a mean-field microkinetic model on r²SCAN+rVV10//rev-vdW-DF2 (worse than guessing on published processes) run on thermal ALD of ScSi on Sc/Si-terminated ScSi(010) (axes c < a < b) from Sc(MeCp)3, then SiH3Cl, doses: 10 Pa for 2 s then 100 Pa for 10 s, with 5 s purges (remark: this model missed its lab check; the model has no silicide that is richer in Si; growth from the precursor alone may be false; the precursor already loosens a ligand as it lands; the model has no sink for the precursor's carbon, so any that stays limits growth; no growth of ScSi; that may be false, as this functional puts deposition too far uphill) finished: net growth per cycle (GPC) of Sc at 100 °C = 0.00 atoms/nm²
r²SCAN+rVV10 run on a single Ru adatom on Ru(0001) with a quarter monolayer of I (remark: not checked against measurements; the search for paths was incomplete; functionals disagree on its spin; the slab's magnetism may be an artefact; the added element's arrangement is assumed) finished: lowest hopping diffusion barrier = 0.465 eV
harmonic transition-state theory on RPBE//rev-vdW-DF2 run on the reaction CHC(C)CC* → CCCC* + CH* on Al/Ru-terminated RuAl(110) finished: 200 °C forward rate constant, log10(k/s⁻¹) = 9.6, 300 °C forward rate constant, log10(k/s⁻¹) = 10.2, 400 °C forward rate constant, log10(k/s⁻¹) = 10.7, log10 of the reverse rate constant in s⁻¹ at 300 °C, per site at unit coverages = 2.1
harmonic transition-state theory on r²SCAN+rVV10//rev-vdW-DF2 run on surface reaction C₂H₄(ads) → 2 CH₂(ads) on the Si-terminated (210) face of HfSi (lattice parameters b < c < a) (remark: the same calculation in rev-vdW-DF2 missed its lab check on barriers) finished: 200 °C forward rate constant, log10(k/s⁻¹) = -0.8, 300 °C forward rate constant, log10(k/s⁻¹) = 1.4, 400 °C forward rate constant, log10(k/s⁻¹) = 2.9, log10 of the reverse rate constant in s⁻¹ at 300 °C, per site at unit coverages = -3.3, log10 of the reaction probability per gas-surface collision at 300 °C = -6.7
r²SCAN+rVV10 run on a single Pd adatom at a close-packed step of Cu(100) finished: shortest distance to an Cu atom at the bottom of the step = 2.49 Å, Bader charge at the foot of the step = -0.29 e, magnitude of the Hirshfeld spin moment at the step's foot = 0.00 Bohr magnetons
HSE06+rVV10 on r²SCAN+rVV10 geometries run on one Bi atom on free-standing monolayer 1H-WS2 with O in place of one S of the upper face (remark: the same calculation in r2SCAN+rVV10 missed its lab check) finished: E_bind at the most favourable binding site, free-atom reference, positive when bound = 0.43 eV, E_TS − E_free atom for penetration through the sheet = 7.83 eV, energy relative to an adatom on the pristine sheet at its deepest site = -0.11 eV, energy at the top of the pass-through path measured from the adatom state on the pristine monolayer = 8.15 eV
HSE06 at r²SCAN's lattice run on cubic BN (F4̄3m, cubic), S–C complex (SN–CB), defect charge +1, point group C3v finished: interatomic distance d_C–N from the defect C, averaged over 3 adjacent N atoms = 1.459 Å
TASK on r²SCAN geometries run on GaN (P63mc) at a doping level of 1.2×10²¹ cm⁻³ (2.78% substitution of N by As), periodically repeated neutral dopants, lattice constants fixed at the undoped r2SCAN values, no SOC (remark: not checked against measurements; the valence band edge is ill-defined) finished: calculated average energy of the dopant-induced band in the gap above E_v = 0.26 eV, calculated E_min − E_VBM for the impurity band in the gap = 0.04 eV, calculated maximum energy of the in-gap impurity band (IB), referenced to E_v = 0.56 eV, fractional occupancy f of the in-gap impurity band = 100 %, As character of the in-gap impurity band = 23 %, proportion of the impurity-induced gap states on the arsenic atom's nearest neighbours = 15 %
HSE06 run on wurtzite AlN (P63mc), Zn on Al's site next to Zn on Al's site, charge -1, spin 1/2, about Cs symmetry, nucleus: N with 3 Al at 1.85 to 1.87 Å and 1 Zn at 2.04 Å, 3.12 Å from the atom with the most spin finished: local p-channel spin population (PAW-sphere projection) = 0.085 electrons
r²SCAN-D4//ωB97X-D3(BJ) run on the gas-phase protolysis MnCp2 + HI → MnCpI + CpH (remark: the same calculation in ωB97M-V missed its lab check on transition metals' reaction enthalpies; a ground state's spin is unsure) finished: enthalpy of reaction at 298 K = -67.3 kJ mol⁻¹
RPBE on rescaled rev-vdW-DF2 geometries run on Pt in place of one Ti atom 4.2 Å below the TiN(100) surface (remark: the same calculation in rev-vdW-DF2 missed its lab check on pure metals) finished: substitution energy E_sub (Pt on the Ti site, elemental solid reference states) = 7.14 eV
r²SCAN+rVV10 run on bare GaN(10-10), Pt atom (in C8H13Pt; bonded to 4 C, and to N and Ga of the surface) of reacted Pt(MeCp)Me3 (split into C8H13Pt (on Ga and N) and CH3 (on Ga)), coverage 1.01 per nm² (remark: other products may be lower) finished: minimum Pt–C bond length = 2.07 Å, longest Pt–C bond length = 2.27 Å, Pt–N(surf) bond length = 2.35 Å, Pt–Ga(surf) bond length = 2.53 Å, height z (z = 0 at the top heavy atom of the adsorbate-free surface) = 1.9 Å
r2SCAN run on diamond cubic Si (Fd3̄m, cubic), S–Pt complex (SSi–PtSi), total magnetic moment 1 μB for q = -1 and 0 μB for q = -2, metastable configuration at q = -1 (remark: it has rearranged away from the named sites; one charge is never the lowest (negative U)) finished: generalized coordinate change ΔQ, charge states -1/-2 = 2.46 amu^½ Å, max. atomic displacement, -1/-2 = 0.13 Å
r2SCAN run on diffusion of the pair of substitutional Cl and a vacancy on Si sites along the (114)[1-10] symmetric tilt grain boundary in C11b WSi2 (remark: not checked against measurements) finished: energy barrier to migration along [11̄0] = 2.22 eV, energy barrier to migration along [221̄] = 4.12 eV, minimum migration barrier over directions, relative to the bulk value = 0.65 eV, migration barrier in the easiest direction minus the bulk's, plus the segregation energy = -2.29 eV
r²SCAN+rVV10 run on hydroxylated bixbyite In₂O₃(111) surface with 3.4 bridging OH groups per nm², surface O atom (bonded to 2 H and In; donating an H bond to Cl, donating an H bond to O; 0.6 Å above the adsorbate-free surface's top heavy atom) beside reacted HCl (split into Cl (on In) and H (on O)), at a coverage of 0.56/nm² (remark: other products may be lower) finished: minimum O–H bond length = 0.97 Å, longest O–H bond length = 0.98 Å, bonded O–In distance = 2.30 Å, H···O distance of the donated hydrogen bond = 2.10 Å, H···Cl distance of the donated hydrogen bond = 2.14 Å
r2SCAN run on wurtzite ZnO, Cu substituting for Zn (CuZn), q = +1, 2 unpaired spins finished: distance of the copper atom from its nominal lattice position = 0.06 Å
PBEsol (partly with r²SCAN force constants) + T-matrix and Boltzmann transport run on corundum (Al₂O₃), C substituting for Al (CAl), defect charge -1, concentration 1e20 cm⁻³, carrier-phonon scattering not included (remark: the same calculation in r2SCAN missed its lab check on dopants that give free carriers; the defect's scattering is probably a little low) finished: κ_lat perpendicular to c at 300 K = 27.9 W/m-K, κ_ph(300 K) along c = 28.1 W/m-K
HSE06 on r²SCAN geometries run on amorphous ternary oxide containing indium and zinc in a mole ratio of 1 to 5, Zn atom (bonded to 3 O; to 4 O without the defect; 2.25 Å from the defect) at an O vacancy (charge +2; the missing O was bonded to 4 Zn; nearest metals Zn at 2.0 Å, Zn at 2.1 Å, Zn at 2.3 Å, Zn at 2.5 Å and Zn at 3.3 Å) (remark: such values missed their lab check; a learned potential made the glass; includes a lasting rearrangement of the glass) finished: QCC C_Q for Zn-67 = 49.6 MHz
HISS run on N-vacancy–2F complex near the interface of a Si₃N₄ overlayer on the polar GaN faces, interface 1, GaN (0001) (Ga face)/amorphous Si₃N₄, d = 1.2 Å into the Si₃N₄ (remark: one site in one model; shallow levels aren't counted) finished: stable charge state q for E_F anywhere in the GaN band gap = 1 e
r²SCAN with HSE06 band edges run on monoclinic Al₇BN₈ (Cm, monoclinic), Ti substituting for B (TiB), ordered alloy, under the most favorable growth conditions for the defect, Δμ_Ti = -1.89 eV and Δμ_B = -0.74 eV relative to the elemental phases (remark: the host itself is unstable; the chemical potentials are unsure; not converged with the cell's size; not checked against measurements) finished: formation energy E_f of the defect with charge -2 for a Fermi level at the top of the valence band = 9.37 eV, formation energy E_f of the defect with charge -3 for a Fermi level at the top of the valence band = 14.64 eV
G0W0@ωB97X-D3(BJ)//ωB97X-D3(BJ) run on gaseous Ni(MeCp)H, name: hydrido(methylcyclopentadienyl)nickel (remark: not checked against measurements) finished: E_B of occupied level 7 (numbered from the HOMO, degenerate levels grouped) = 10.0 eV, E_B of occupied level 8 (numbered from the HOMO, degenerate levels grouped) = 10.8 eV, E_B of occupied level 9 (numbered from the HOMO, degenerate levels grouped) = 11.1 eV, E_B of occupied level 10 (numbered from the HOMO, degenerate levels grouped) = 11.7 eV, E_B of occupied level 11 (numbered from the HOMO, degenerate levels grouped) = 12.6 eV, E_B of occupied level 12 (numbered from the HOMO, degenerate levels grouped) = 12.6 eV
ωB97M-V/C-PCM//B3LYP-D4 run on the aqueous cleavage of the Si-O bond of Si(OSiH3)3-OH (a cluster model of SiO2) by water (helped by NH4⁺), 3 further explicit waters, etchant at 1 mol/L, an alternative to the lowest path found, associative path (remark: this method missed its lab check) finished: largest free energy barrier at 25 °C measured from the reactants or any preceding minimum = 110.6 kJ mol⁻¹
PBE0-D3(BJ)//ωB97X-D3(BJ) run on protonolysis reaction Ru(OH)₂Cl₂(g) + H₂O(g) → Ru(OH)₃Cl(g) + HCl(g) (remark: the same calculation in ωB97M-V missed its lab check on transition metals' reaction enthalpies) finished: enthalpy of reaction at 298 K = 19.6 kJ mol⁻¹
r2SCAN run on amorphous Ga-Zn oxide (Ga:Zn = 1:5), Zn atom (bonded to 4 O; 3.18 Å from the defect) at interstitial H (charge -1; as H on metal; nearest metals Zn at 1.6 Å, Zn at 1.7 Å, Zn at 2.8 Å, Zn at 3.1 Å and Zn at 3.2 Å) (remark: such values missed their lab check; a learned potential made the glass; usually not the lowest form at this charge; includes a lasting rearrangement of the glass) finished: QCC C_Q for Zn-67 = -20.0 MHz, η_Q = 0.52